We ran optB88-vdW on rev-vdW-DF2 geometries on an ordered monolayer of the amine C8H19N (R-NH2 → RNH2*, R = octyl) on bare Cu(100) (4.51 molecules per nm², 2 per cell) (remark: not checked against measurements; not every molecule is bonded to the surface) and found that its reaction energy per molecule relative to the uncoated surface and gas-phase molecules (negative = favorable) is -1.54 eV.